Calculated properties

Cu2SiSe3 (Cc, No. 9) | r2SCAN meta-GGA | V/N 20.7 Å3/atom